DFT results

According to r²SCAN+D3(BJ), cyclododecasulfur (sulfur) (+1.5% equibiaxial strain in (001)) has an effective mass of electrons of 0.94 m_0.